DFT results

Q: What does r2SCAN+rVV10 give for Pd3TiSe4 (P-43m)?
A: The unscreened plasma frequency is 2.71 eV, the rms band velocity at the Fermi level is 3.31 ×10⁵ m/s and the ρλ is 23.8 ×10⁻¹⁶ Ω m².

Q: What does DFT (r2SCAN) give for tetragonal Al4 Au3 Ge1 Sr2 (#115)?
A: The unscreened plasma frequency is 4.77 eV, the rms band velocity at the Fermi level is 6.66 ×10⁵ m/s, the ρλ is 15.0 ×10⁻¹⁶ Ω m², the minimum unscreened plasma frequency is 2.91 eV, the ħω_p (max) is 5.46 eV and the resistivity × MFP along the best axis is 11.6 ×10⁻¹⁶ Ω m².

Q: What does DFT (r2SCAN) give for orthorhombic Mg1 Pt1 Sc1 (#62)?
A: The unscreened plasma frequency is 3.67 eV, the rms band velocity at the Fermi level is 4.54 ×10⁵ m/s, the ρλ is 17.5 ×10⁻¹⁶ Ω m², the minimum unscreened plasma frequency is 2.91 eV, the ħω_p (max) is 4.45 eV and the resistivity × MFP along the best axis is 11.0 ×10⁻¹⁶ Ω m².

Q: What does DFT (r2SCAN) give for orthorhombic La2 Ni1 Pd1 Si4 (#38)?
A: The unscreened plasma frequency is 4.19 eV, the rms band velocity at the Fermi level is 5.55 ×10⁵ m/s, the ρλ is 16.7 ×10⁻¹⁶ Ω m², the minimum unscreened plasma frequency is 3.15 eV, the ħω_p (max) is 4.68 eV and the resistivity × MFP along the best axis is 13.6 ×10⁻¹⁶ Ω m².

Task: estimate the DFT (r2SCAN) result for tetragonal Al1 Sb2 Ti5 (#140).
Answer: unscreened plasma frequency 2.42 eV, rms band velocity at the Fermi level 2.47 ×10⁵ m/s, ρλ 22.4 ×10⁻¹⁶ Ω m², minimum unscreened plasma frequency 1.75 eV, ħω_p (max) 3.38 eV and resistivity × MFP along the best axis 12.6 ×10⁻¹⁶ Ω m²

Q: What does DFT (r2SCAN) give for ZrNiCuGa (F-43m)?
A: The unscreened plasma frequency is 3.46 eV, the rms band velocity at the Fermi level is 4.27 ×10⁵ m/s and the ρλ is 18.0 ×10⁻¹⁶ Ω m².

Q: What does DFT (r2SCAN) give for tetragonal Al3 Mg1 Sc4 (#123)?
A: The unscreened plasma frequency is 3.65 eV, the rms band velocity at the Fermi level is 4.43 ×10⁵ m/s, the ρλ is 17.3 ×10⁻¹⁶ Ω m², the minimum unscreened plasma frequency is 3.64 eV, the ħω_p (max) is 3.67 eV and the resistivity × MFP along the best axis is 17.0 ×10⁻¹⁶ Ω m².

Task: estimate the DFT (r2SCAN) result for CaPdP (I41md).
Answer: unscreened plasma frequency 4.16 eV, rms band velocity at the Fermi level 6.28 ×10⁵ m/s, ρλ 18.2 ×10⁻¹⁶ Ω m², minimum unscreened plasma frequency 3.82 eV, ħω_p (max) 4.32 eV and resistivity × MFP along the best axis 16.3 ×10⁻¹⁶ Ω m²

Task: estimate the DFT (r2SCAN) result for monoclinic Ca2 Mg1 Sc1 Se4 (#10).
Answer: unscreened plasma frequency 2.91 eV, rms band velocity at the Fermi level 4.68 ×10⁵ m/s, ρλ 28.2 ×10⁻¹⁶ Ω m², minimum unscreened plasma frequency 2.63 eV, ħω_p (max) 3.34 eV and resistivity × MFP along the best axis 22.8 ×10⁻¹⁶ Ω m²

Task: estimate the DFT (r2SCAN) result for SrCu2Ga5 (Immm).
Answer: unscreened plasma frequency 5.47 eV, rms band velocity at the Fermi level 8.70 ×10⁵ m/s, ρλ 14.9 ×10⁻¹⁶ Ω m², minimum unscreened plasma frequency 4.81 eV, ħω_p (max) 6.27 eV and resistivity × MFP along the best axis 11.6 ×10⁻¹⁶ Ω m²

Q: What does DFT (r2SCAN) give for monoclinic In1 La4 Mg1 (#12)?
A: The unscreened plasma frequency is 3.02 eV, the rms band velocity at the Fermi level is 3.57 ×10⁵ m/s, the ρλ is 21.3 ×10⁻¹⁶ Ω m², the minimum unscreened plasma frequency is 2.46 eV, the ħω_p (max) is 3.72 eV and the resistivity × MFP along the best axis is 15.5 ×10⁻¹⁶ Ω m².

Task: estimate the DFT (r2SCAN) result for orthorhombic Ga3 Mg1 (#25).
Answer: unscreened plasma frequency 9.65 eV, rms band velocity at the Fermi level 13.1 ×10⁵ m/s, ρλ 7.34 ×10⁻¹⁶ Ω m², minimum unscreened plasma frequency 8.58 eV, ħω_p (max) 10.27 eV and resistivity × MFP along the best axis 6.56 ×10⁻¹⁶ Ω m²

Q: What does DFT (r2SCAN) give for orthorhombic Pt4 Rh1 W1 (#47)?
A: The unscreened plasma frequency is 5.14 eV, the rms band velocity at the Fermi level is 4.77 ×10⁵ m/s, the ρλ is 9.63 ×10⁻¹⁶ Ω m², the minimum unscreened plasma frequency is 3.13 eV, the ħω_p (max) is 7.15 eV and the resistivity × MFP along the best axis is 5.17 ×10⁻¹⁶ Ω m².

Task: estimate the DFT (r2SCAN) result for tetragonal Rh2 Ru1 Ti3 (#123).
Answer: unscreened plasma frequency 4.62 eV, rms band velocity at the Fermi level 3.54 ×10⁵ m/s, ρλ 8.64 ×10⁻¹⁶ Ω m², minimum unscreened plasma frequency 3.25 eV, ħω_p (max) 5.17 eV and resistivity × MFP along the best axis 6.92 ×10⁻¹⁶ Ω m²

Task: estimate the DFT (r2SCAN) result for monoclinic Rh3 Zn7 (#12).
Answer: unscreened plasma frequency 4.79 eV, rms band velocity at the Fermi level 6.75 ×10⁵ m/s, ρλ 15.5 ×10⁻¹⁶ Ω m², minimum unscreened plasma frequency 3.73 eV, ħω_p (max) 5.60 eV and resistivity × MFP along the best axis 11.8 ×10⁻¹⁶ Ω m²

Task: estimate the DFT (r2SCAN) result for orthorhombic Ag1 Ni1 Sr2 (#38).
Answer: unscreened plasma frequency 3.55 eV, rms band velocity at the Fermi level 5.15 ×10⁵ m/s, ρλ 21.7 ×10⁻¹⁶ Ω m², minimum unscreened plasma frequency 2.73 eV, ħω_p (max) 4.40 eV and resistivity × MFP along the best axis 14.5 ×10⁻¹⁶ Ω m²

Task: estimate the DFT (r2SCAN) result for Y5InAl2 (I4/mcm).
Answer: unscreened plasma frequency 1.90 eV, rms band velocity at the Fermi level 2.67 ×10⁵ m/s, ρλ 38.8 ×10⁻¹⁶ Ω m², minimum unscreened plasma frequency 1.35 eV, ħω_p (max) 2.12 eV and resistivity × MFP along the best axis 31.3 ×10⁻¹⁶ Ω m²

Q: What does DFT (r2SCAN) give for Sr2AgPtO6 (P21/c)?
A: The unscreened plasma frequency is 1.03 eV, the rms band velocity at the Fermi level is 1.09 ×10⁵ m/s, the ρλ is 58.8 ×10⁻¹⁶ Ω m², the minimum unscreened plasma frequency is 0.90 eV, the ħω_p (max) is 1.15 eV and the resistivity × MFP along the best axis is 50.9 ×10⁻¹⁶ Ω m².

Task: estimate the DFT (r2SCAN) result for tetragonal Ag3 Al4 Ba2 Ge1 (#115).
Answer: unscreened plasma frequency 3.95 eV, rms band velocity at the Fermi level 4.81 ×10⁵ m/s, ρλ 16.3 ×10⁻¹⁶ Ω m², minimum unscreened plasma frequency 2.41 eV, ħω_p (max) 4.53 eV and resistivity × MFP along the best axis 12.7 ×10⁻¹⁶ Ω m²

Task: estimate the DFT (r2SCAN) result for monoclinic Ca3 Ga3 Zn1 (#12).
Answer: unscreened plasma frequency 3.13 eV, rms band velocity at the Fermi level 4.27 ×10⁵ m/s, ρλ 22.6 ×10⁻¹⁶ Ω m², minimum unscreened plasma frequency 2.43 eV, ħω_p (max) 4.00 eV and resistivity × MFP along the best axis 14.1 ×10⁻¹⁶ Ω m²

Q: What does DFT (r2SCAN) give for rhombohedral Ca4 Mg1 Zn3 (#166)?
A: The unscreened plasma frequency is 5.27 eV, the rms band velocity at the Fermi level is 6.56 ×10⁵ m/s, the ρλ is 12.4 ×10⁻¹⁶ Ω m², the minimum unscreened plasma frequency is 5.15 eV, the ħω_p (max) is 5.33 eV and the resistivity × MFP along the best axis is 12.2 ×10⁻¹⁶ Ω m².

Q: What does DFT (r2SCAN) give for orthorhombic Pt1 Rh2 V3 (#74)?
A: The unscreened plasma frequency is 4.36 eV, the rms band velocity at the Fermi level is 3.56 ×10⁵ m/s, the ρλ is 10.3 ×10⁻¹⁶ Ω m², the minimum unscreened plasma frequency is 3.81 eV, the ħω_p (max) is 5.01 eV and the resistivity × MFP along the best axis is 7.77 ×10⁻¹⁶ Ω m².

Task: estimate the r2SCAN+rVV10 result for orthorhombic Ge1 Sn1 Sr2 Te5 (#36).
Answer: unscreened plasma frequency 1.07 eV, rms band velocity at the Fermi level 3.43 ×10⁵ m/s, ρλ 158 ×10⁻¹⁶ Ω m², minimum unscreened plasma frequency 0.78 eV, ħω_p (max) 1.33 eV and resistivity × MFP along the best axis 109 ×10⁻¹⁶ Ω m²

Task: estimate the DFT (r2SCAN) result for tetragonal Co2 Pt1 Sc3 (#123).
Answer: unscreened plasma frequency 5.15 eV, rms band velocity at the Fermi level 7.12 ×10⁵ m/s, ρλ 13.9 ×10⁻¹⁶ Ω m², minimum unscreened plasma frequency 4.57 eV, ħω_p (max) 5.41 eV and resistivity × MFP along the best axis 12.6 ×10⁻¹⁶ Ω m²

Q: What does DFT (r2SCAN) give for tetragonal Ba1 F11 Pd2 (#140)?
A: The unscreened plasma frequency is 0.71 eV, the rms band velocity at the Fermi level is 0.63 ×10⁵ m/s, the ρλ is 65.9 ×10⁻¹⁶ Ω m², the minimum unscreened plasma frequency is 0.29 eV, the ħω_p (max) is 0.85 eV and the resistivity × MFP along the best axis is 47.6 ×10⁻¹⁶ Ω m².

Q: What does DFT (r2SCAN) give for monoclinic Ir2 Ti4 Zn3 (#12)?
A: The unscreened plasma frequency is 2.75 eV, the rms band velocity at the Fermi level is 2.50 ×10⁵ m/s, the ρλ is 18.1 ×10⁻¹⁶ Ω m², the minimum unscreened plasma frequency is 2.26 eV, the ħω_p (max) is 2.98 eV and the resistivity × MFP along the best axis is 16.2 ×10⁻¹⁶ Ω m².

Q: What does DFT (r2SCAN) give for ScIrGa2 (P21/m)?
A: The unscreened plasma frequency is 4.75 eV, the rms band velocity at the Fermi level is 5.15 ×10⁵ m/s, the ρλ is 11.9 ×10⁻¹⁶ Ω m², the minimum unscreened plasma frequency is 4.42 eV, the ħω_p (max) is 5.36 eV and the resistivity × MFP along the best axis is 9.73 ×10⁻¹⁶ Ω m².

Q: What does DFT (r2SCAN) give for orthorhombic B1 Ir1 Mg1 Pt1 (#38)?
A: The unscreened plasma frequency is 5.21 eV, the rms band velocity at the Fermi level is 8.00 ×10⁵ m/s, the ρλ is 15.3 ×10⁻¹⁶ Ω m², the minimum unscreened plasma frequency is 3.82 eV, the ħω_p (max) is 6.29 eV and the resistivity × MFP along the best axis is 10.4 ×10⁻¹⁶ Ω m².

Q: What does DFT (r2SCAN) give for monoclinic Rh2 Sc3 Y4 (#12)?
A: The unscreened plasma frequency is 2.21 eV, the rms band velocity at the Fermi level is 2.41 ×10⁵ m/s, the ρλ is 25.8 ×10⁻¹⁶ Ω m², the minimum unscreened plasma frequency is 1.67 eV, the ħω_p (max) is 2.67 eV and the resistivity × MFP along the best axis is 17.7 ×10⁻¹⁶ Ω m².

Q: What does r2SCAN+U give for cubic Co2 O7 Pd2 (#227)?
A: The unscreened plasma frequency is 1.86 eV, the rms band velocity at the Fermi level is 1.96 ×10⁵ m/s, the ρλ is 30.2 ×10⁻¹⁶ Ω m² and the charge-current spin polarization P_j is 100 %.

Q: What does r2SCAN+U give for monoclinic Ca2 Ni1 O6 Ta1 (#11)?
A: The unscreened plasma frequency is 1.62 eV, the rms band velocity at the Fermi level is 2.59 ×10⁵ m/s, the ρλ is 51.2 ×10⁻¹⁶ Ω m², the minimum unscreened plasma frequency is 1.36 eV, the ħω_p (max) is 1.79 eV and the resistivity × MFP along the best axis is 39.9 ×10⁻¹⁶ Ω m².

Task: estimate the r2SCAN+rVV10 result for Sb5Se5S2 (C2/m).
Answer: unscreened plasma frequency 2.84 eV, rms band velocity at the Fermi level 6.63 ×10⁵ m/s, ρλ 43.6 ×10⁻¹⁶ Ω m², minimum unscreened plasma frequency 0.52 eV, ħω_p (max) 4.19 eV and resistivity × MFP along the best axis 21.2 ×10⁻¹⁶ Ω m²